* InLi2Na3O4 (#5): WC electron effective mass 0.38 electron masses